First-principles data

Calculations on Sn$_6$SiO$_8$ [F$\bar{4}$3m] with DFT-HSE06 (remark: doubtful: it includes the strain energy of another functional's geometry) yield an energy of formation of -1.6 eV/atom. With DFT-r2SCAN, we obtain for Sr3Al3SiGeNbO14 [P3] an energy of formation of -3.2 eV/atom. Calculations on Mo$_2$V$_3$ZrN$_6$ [P3m1] with DFT (LDA) (remark: doubtful: it includes the strain energy of another functional's geometry) yield an energy of formation of -1.2 eV/atom. With DFT-PBEsol, we obtain for Rh$_3$Ta [R$\bar{3}$m] an energy of formation of -0.6 eV/atom. With DFT-r2SCAN, we obtain for CoFeCaC$_2$ [I$\bar{4}$m2] an energy of formation of -0.1 eV/atom. With DFT-r2SCAN, we obtain for Ag$_2$Sc$_6$CdMg$_3$ [I4mm] an energy of formation of -0.2 eV/atom. With SOGGA, we obtain for BiLiBaTe$_3$ [P2$_1$/m] an energy of formation of -0.9 eV/atom. Calculations on Ta2IrRu5Si4 [I4/mmm] with DFT-PBEsol yield an energy of formation of -0.6 eV/atom. Calculations on Pd$_4$WV [P4/mmm] with N12 (remark: doubtful: it includes the strain energy of another functional's geometry) yield an energy of formation of -0.1 eV/atom. With DFT-PBEsol, we obtain for PdNi$_2$V$_4$ [Cmmm] an energy of formation of -0.1 eV/atom. With DFT-r2SCAN, we obtain for BaMnF4 [Cmc21] (remark: not the ground state) an energy of formation of -3.5 eV/atom. Calculations on Ca₂RhGeSn [C2/m] with r²SCAN+D3(BJ) (remark: doubtful: it includes the strain energy of another functional's geometry) yield an energy of formation of -0.8 eV/atom. Calculations on BeHg3S4 [I-42m] with N12 (remark: doubtful: it includes the strain energy of another functional's geometry) yield an energy of formation of -0.3 eV/atom. With DFT-PBEsol, we obtain for Al$_5$P$_2$As$_2$Sb [Cm] an energy of formation of -0.4 eV/atom. Calculations on Cd$_3$PbSe$_2$Te$_2$ [Amm2] with SCAN (remark: doubtful: it includes the strain energy of another functional's geometry) yield an energy of formation of -0.5 eV/atom. Calculations on a two-dimensional crystal of NbZr$_2$Se$_6$ [C2/m] (1-layer-thick film) with rVV10 yield an energy of formation of -1.0 eV/atom.